Calculated properties

[PET-OMat-S (machine-learned potential)] Mn2IrCo2PdGa2 (P-4m2), +2.4% (001) biaxial strain, out-of-plane dimension fixed: strain energy = 15.63 meV atom⁻¹, average in-plane stress (tensile positive) = 7.464 GPa
[GGA-PBEsol] In3Ga4BSb8 (P3m1), uniaxial strain ∥ [11-20]: -1.2%: strain energy = 1.097 meV atom⁻¹, uniaxial tensile stress (negative in compression) = -0.835 GPa
[r²SCAN] La9Co2NiBi3 (P-3m1), uniaxial strain ∥ [1-100]: +1.2%: strain energy = -1.722 meV atom⁻¹, uniaxial tensile stress (negative in compression) = -0.320 GPa
[CHGNet 0.3.0 (machine-learned potential)] tetragonal perovskite BaTiO3, uniaxial strain ∥ [110]: +2.4%: strain energy = 4.915 meV atom⁻¹, uniaxial tensile stress (negative in compression) = 4.853 GPa
[EAM (force field)] CoPt2Ni5 (I4/mmm), +1.5% strain along [001], no Poisson relaxation: strain energy = 1.555 meV atom⁻¹, uniaxial tensile stress (negative in compression) = 2.857 GPa
[r²SCAN] Mo2Co3Si4 (Imm2), +3.6% biaxial strain in the (001) plane (remark: doubtful): strain energy = 35.78 meV atom⁻¹
[r²SCAN] PdS2 (Pnnm), +3.6% biaxial strain in the (100) plane, other dimensions held (remark: doubtful): strain energy = 28.59 meV atom⁻¹
[MACE-MPA-0 (machine-learned potential)] Fe2PtPd4Ni5 (Pm), under biaxial strain of +1.5% in the (001) plane: strain energy = 5.327 meV atom⁻¹, average in-plane stress (tensile positive) = 4.255 GPa
[EAM (force field)] Co5Pd4Ni (P3m1), uniaxial strain ∥ [1-100]: +1%: strain energy = 0.644 meV atom⁻¹, uniaxial tensile stress (negative in compression) = 1.605 GPa
[PET-OMat-S (machine-learned potential)] Fe3Co2 (P-3m1), under biaxial strain of -1.5% in the (0001) plane: strain energy = 5.257 meV atom⁻¹, average in-plane stress (tensile positive) = -4.391 GPa
[r²SCAN] Ag5Te2Se (C2/c), under biaxial strain of +1.2% in the (001) plane: strain energy = 1.267 meV atom⁻¹, average in-plane stress (tensile positive) = 0.656 GPa
[GGA-PBEsol] Pb4Ge3Sn (Cmm2), under biaxial strain of +1% in the (100) plane (remark: doubtful): strain energy = 1.200 meV atom⁻¹
[PET-OMat-S (machine-learned potential)] PtCuF4 (Immm), uniaxial strain ∥ [100]: +1.5%: strain energy = 0.419 meV atom⁻¹, uniaxial tensile stress (negative in compression) = 0.652 GPa
[PET-OMat-S (machine-learned potential)] Pt5Sn2 (P4/mmm), +2% uniaxial strain along [110]: strain energy = 3.550 meV atom⁻¹, uniaxial tensile stress (negative in compression) = 2.955 GPa
[Stillinger-Weber (force field)] CdZnSSe (P63mc), under biaxial strain of -1% in the (10-10) plane: strain energy = 2.039 meV atom⁻¹, average in-plane stress (tensile positive) = -1.379 GPa
[PET-OMat-S (machine-learned potential)] TaMn2Ga (P4/mmm), under biaxial strain of +3.6% in the (001) plane: strain energy = 24.03 meV atom⁻¹, average in-plane stress (tensile positive) = 7.287 GPa
[SevenNet-0 (machine-learned potential)] CdGa3 (Cmmm), +1% uniaxial strain along [010]: strain energy = 0.003 meV atom⁻¹, uniaxial tensile stress (negative in compression) = 0.004 GPa
[GGA-PBEsol] TlSe-type InGaTe2, uniaxial strain ∥ [100]: +1%: strain energy = 0.293 meV atom⁻¹, uniaxial tensile stress (negative in compression) = 0.364 GPa
[r²SCAN] Bi2Se3 (P31c), under biaxial strain of +1% in the (10-10) plane: strain energy = 0.733 meV atom⁻¹, average in-plane stress (tensile positive) = 0.404 GPa
[B3LYP] Mg6Si2NF (Fm-3m), +1.6% biaxial strain in the (111) plane: strain energy = 3.444 meV atom⁻¹, average in-plane stress (tensile positive) = 2.233 GPa
[GFN1-xTB (tight binding)] Sn4CGe3 (P3m1), under +5.4% shear between [0001] and [1-100]: strain energy = 0.932 meV atom⁻¹, τ_shear = 0.757 GPa
[PET-OMAD-S (machine-learned potential)] Ba5Ga5Sn (P-6m2), +3.6% biaxial strain in the (0001) plane: strain energy = 11.47 meV atom⁻¹, average in-plane stress (tensile positive) = 1.511 GPa
[r²SCAN] Pb2CdSnS4 (P4mm), under biaxial strain of +1.5% in the (001) plane: strain energy = 4.227 meV atom⁻¹, average in-plane stress (tensile positive) = 1.873 GPa
[GGA-PBEsol] BaZnSb2 (P4/nmm), +2.4% (001) biaxial strain, out-of-plane dimension fixed: strain energy = 11.67 meV atom⁻¹, average in-plane stress (tensile positive) = 2.531 GPa
[MACE-MPA-0+D3(BJ) (machine-learned potential)] ScGaAlN3 (P3m1), under +3.6% shear between [0001] and [11-20]: strain energy = 4.183 meV atom⁻¹, τ_shear = 3.836 GPa
[MACE-MPA-0 (machine-learned potential)] Cr3Si-type Mo3Pt, under biaxial strain of -2% in the (001) plane: strain energy = 19.96 meV atom⁻¹, average in-plane stress (tensile positive) = -10.65 GPa
[GGA-PBEsol] Cs3RbOI2 (Immm), under biaxial strain of +1% in the (001) plane: strain energy = 0.651 meV atom⁻¹, average in-plane stress (tensile positive) = 0.247 GPa
[CHGNet 0.3.0 (machine-learned potential)] Ag6AsPO8 (R3), under biaxial strain of -1.5% in the (10-10) plane: strain energy = 0.522 meV atom⁻¹, average in-plane stress (tensile positive) = -0.369 GPa
[MACE-MPA-0 (machine-learned potential)] Ca2IrGaO6 (C2/m), under biaxial strain of +0.75% in the (010) plane: strain energy = 1.025 meV atom⁻¹, average in-plane stress (tensile positive) = 1.860 GPa
[PET-OMat-S (machine-learned potential)] Ag5PdAl9 (R3), under biaxial strain of +1.2% in the (10-10) plane: strain energy = 1.955 meV atom⁻¹, average in-plane stress (tensile positive) = 1.468 GPa
[GGA-PBEsol] Ta3Nb2VAs3P3 (C2), uniaxial strain ∥ [001]: +1.5%: strain energy = 3.486 meV atom⁻¹, uniaxial tensile stress (negative in compression) = 4.688 GPa
[PET-OMat-S (machine-learned potential)] Ba6Re2N6O (R-3), under biaxial strain of +0.8% in the (0001) plane: strain energy = 1.070 meV atom⁻¹, average in-plane stress (tensile positive) = 0.902 GPa